Crystal & Symmetry & Functional & Cell volume per atom [Å3/atom] \\
\hline
BeZn3Cd6S2Te8 & P1 & MACE-MPA-0 (machine-learned potential) & 30.7 \\